Computed values

H1 I1 Li6 S2 (C2), (001) biaxial strain, ε = +1.5%
functional: PBEsol+D3
hole effective mass (harmonic mean over directions): 1.121 m₀
E_strained − E_unstrained: 1.394 meV/atom
direction-averaged in-plane stress σip (positive for tension): 0.806 GPa

Al1 B6 N7 (Fmm2), under 2 GPa
functional: PBE+D3(BJ)
hole effective mass (harmonic mean over directions): 1.208 m₀

ordered Sn0.5Si0.5O2 (Pmma)
functional: LAK
remark: doubtful
hole effective mass (harmonic mean over directions): 1.711 m₀

ordered Cd0.5Mg0.5S0.5Se0.5 (P3m1), uniaxially strained by +1% along [1-100]
functional: r2SCAN
hole effective mass (harmonic mean over directions): 0.477 m₀

Cd1 S2 Sn1 (R3m), uniaxially strained by +0.75% along [1-100]
functional: LDA
hole effective mass (harmonic mean over directions): 0.220 m₀
E_strained − E_unstrained: 0.155 meV/atom
axial stress under uniaxial loading (tensile positive): 0.267 GPa

Cd1 S2 Te1 Zn2 (Imm2), fixed MgZn2S2Te cell
functional: PBEsol+D3
hole effective mass (harmonic mean over directions): 0.511 m₀

Au1 Li1 O1 (I4/mmm)
functional: PBE+D3
hole effective mass (harmonic mean over directions): 1.875 m₀
Hill-averaged shear modulus GH: 24.20 GPa
modulus of elasticity (Hill average): 65.98 GPa
C11: 130.5 GPa
C12: 89.33 GPa

ordered MoSSe0.5Te0.5 (P3m1)
functional: PBE+D3(BJ)
hole effective mass (harmonic mean over directions): 0.985 m₀

ordered Sn0.5Ge0.25Si0.25O2 (Pm), (001) biaxial strain, ε = +1%
functional: r2SCAN+rVV10
hole effective mass (harmonic mean over directions): 1.573 m₀

La1 O4 Ta1 (P-4m2)
functional: PBEsol
hole effective mass (harmonic mean over directions): 4.553 m₀

O5 Ta2 (Cm), shear strain of +3% between the [010] and [001] directions
functional: r2SCAN
remark: doubtful
hole effective mass (harmonic mean over directions): 2.282 m₀

ordered Ba0.5Ca0.5TiO3 (Imm2)
functional: PBEsol
remark: doubtful
hole effective mass (harmonic mean over directions): 1.363 m₀